Within RPBE//rev-vdW-DF2, dissociation of adsorbed cyclo[C(CCH₃)CCCHCH] into cyclo[C(CCH₂)CCCHCH]* and H* on Ni/Si-terminated NiSi(111) is found to have an activation barrier from the adsorbed reactant of 1.06 eV.
Within r²SCAN, cleavage through a sheet of In on Al sites in the (10-10) plane of AlN (P63mc) (wurtzite structure, 1.62 In per nm² or 1 per 4 primitive cells of the plane, neutral cell, cut between atomic planes 1.79 Å apart, with Al and N outermost on both sides) (remark: on a k-mesh that may miss the band edges) is found to have a theoretical band gap (at a rigid opening of 0.25 Å) of 4.25 eV, a theoretical band gap (at a rigid opening of 0.45 Å) of 3.92 eV, a theoretical band gap (at a rigid opening of 0.65 Å) of 3.55 eV, a theoretical band gap (at a rigid opening of 0.9 Å) of 3.03 eV, a theoretical band gap (at a rigid opening of 1.4 Å) of 2.16 eV and a theoretical band gap (at a rigid opening of 2.2 Å) of 1.53 eV.
Within r2SCAN-D4//ωB97X-D3(BJ), the polar dissociation of an isolated RuFCl₂ molecule to RuCl₂⁺ and F⁻ by electron impact (remark: not checked against measurements) is found to have a thermochemical threshold energy at 0 K of 9.84 eV.
Within r2SCAN+rVV10//rev-vdW-DF2, CH₃I on the Al/Rh-terminated (110) surface of RhAl (remark: the same calculation in rev-vdW-DF2 missed its lab check on binding energies) is found to have a harmonic free energy of adsorption at 10 Pa (200 °C) of 0.08 eV, a harmonic free energy of adsorption at 10 Pa (300 °C) of 0.30 eV and a harmonic free energy of adsorption at 10 Pa (400 °C) of 0.52 eV.
O at the coincidence interface of Rh(111) with Ta-terminated WC-type TaN(0001) (one solute atom per 1.00 nm², matched at 16:13 surface cells, rotated by 13.9°, TaN strained by 1.5% and 1.5%) was studied in RPBE (remark: the same calculation in r2SCAN missed its lab check; an idealized interface, with no sites tried inside the TaN; the conductor would break within itself first), where its Rice-Wang change in the work of separation per solute atom (negative if embrittling) (solute on the TaN fracture surface) equals -3.06 eV.
Within PBEsol, diffusion of the Mo vacancy along the coincidence interface of tetragonal MoSi2(110) with Si-terminated 3C-SiC(111) (4:9 heterointerface supercell, azimuthal angle 0.1°, misfit strain of -2% and -2.3% accommodated in SiC) (remark: the same calculation in r2SCAN missed its lab check; an idealized interface; may depend on the cell's width) is found to have a segregation energy from the same defect in bulk MoSi2 (negative if bound) of -1.30 eV.
Within r²SCAN, a substitutional P atom in hexagonal Ru (P6₃/mmc) (remark: not checked against measurements) is found to have a formation energy relative to that of P's most stable site of 0.00 eV.
Within PBEsol + Boltzmann transport with electron-phonon scattering, fluorite-type CoSi2 (Fm-3m) (remark: the same calculation in r2SCAN missed its lab check) is found to have a phonon-limited resistivity at 295 K of 8.92 μΩ cm and an electron mean free path at 295 K, as ρλ over the phonon-limited resistivity of 10.3 nm.
An O atom (bonded to 3 In; 3.12 Å from the defect) at an O vacancy holding two H (charge +2; as one H on metal and a hydroxyl; the missing O was bonded to 2 In, 1 Ga and 1 Zn; nearest metals Zn at 2.0 Å, Ga at 2.1 Å, In at 2.6 Å, In at 2.7 Å and Ga at 3.3 Å) in amorphous InGaZnO4 of low density (4.75 g/cm³) was studied in r²SCAN (remark: such values missed their lab check; a learned potential made the glass), where its quadrupole coupling C_Q of ¹⁷O equals 5.33 MHz and its field-gradient asymmetry η equals 0.62.
Within r2SCAN on r2SCAN+rVV10 geometries, an O atom (bonded to O, and to Ti of the surface; one of 2 alike) of intact adsorbed O3 on bare TiN(100) (coverage 0.86 per nm²) (remark: at best metastable, as a reacted form is lower) is found to have a Bader charge of O (ground state) of -0.59 e, a Bader charge of O (with the core hole, counting its charge) of -0.41 e and an adsorbate's gain of Bader electrons with the core hole (which overstates the charge transfer) of 0.75.
polar orthorhombic (Pca21) HfO₂ with Sc on 6.25% of the cation sites and compensating vacancies on 1.56% of the O sites (ε_biax = -1%, (111) film, one Hf₃₀Sc₂O₆₃ SQS, monodomain, axes: 1 long, 3 along P (P = 0 in fluorite)) was studied in PBEsol (remark: not checked against measurements), where its piezoelectric constant e33 equals -1.26 C/m², its piezoelectric constant e31 equals -1.11 C/m², its piezoelectric constant e32 equals -1.30 C/m², its piezoelectric constant e15 equals -0.14 C/m² and its piezoelectric constant e24 equals 0.67 C/m².
Within r2SCAN+rVV10//rev-vdW-DF2, Ir(EtCp)(chd) adsorbed on Ir(111) precovered with 1.2 (EtCp) per nm² (1.61 nm² cell, chd: 1,3-cyclohexadiene) (remark: the same calculation in rev-vdW-DF2 missed its lab check on clean surfaces) is found to have an adsorption energy (negative if bound) of -1.33 eV and a change in adsorption energy from the clean surface (positive if weaker) of 0.38 eV.
NaCl-type MgO (coherently strained (001) film, biaxial ε∥ = -2%, I4/mmm symmetry) was studied in LDA (remark: not checked against measurements), where its strain energy relative to the stress-free cell equals 18.2 meV per formula unit and its mean in-plane stress (positive if tensile) equals -8.5 GPa.
The ligand transfer F* + Al(CH3)3 → CH3* + AlF(CH3)2, which hands CH3 to a top Al atom (originally bonded to 2 O and 2 F) on F-terminated α-Al₂O₃(0001) (10.2 F/nm²) (1.37 nm² surface cell) was studied in r2SCAN+rVV10 (remark: the starting site has a lower form), where its zero-point correction to the adsorption energy before reaction equals 0.1 eV and its zero-point correction to the reaction energy (from the separated reactants to the separated products) equals 0.01 eV.
Within rev-vdW-DF2 on r2SCAN+rVV10 geometries, the reaction Si-OH + H2O → Si-OH + H2O of one molecule with one Si-OH bond in OH-containing amorphous SiO₂ (OH/Si molar ratio 1/6, cell composition Si₃₆O₇₅H₆) (for cleavage of one typical Si–O bond of length 1.61 Å, Si center bound to 4 O, departing O bound to 1 H and 1 Si, Si–O–H angle 127°) (remark: barely checked against measurements; the glass is a bond-switching model; probably about 0.2 eV too low, to judge by coupled cluster on molecules) is found to have a transition-state energy (relative to the free gas and the empty glass) of 0.94 eV and an activation barrier (from the molecule's lowest state beside the bond) of 1.42 eV.
Within HSE06 (partly with r2SCAN force constants) + T-matrix and Boltzmann transport, Cl on P's site in zinc-blende AlP (F-43m) (charge +2, no free-carrier scattering, 1e20 defects/cm³) (remark: the same calculation in r2SCAN missed its lab check on dopants that give free carriers; the defect's scattering is probably a little low) is found to have a lattice thermal conductivity at 300 K (free paths limited by boundaries to 20 nm) of 11.5 W/(m K), a lattice thermal conductivity at 300 K (free paths limited by boundaries to 100 nm) of 23.3 W/(m K) and a lattice thermal conductivity at 300 K (free paths limited by boundaries to 1000 nm) of 36.1 W/(m K).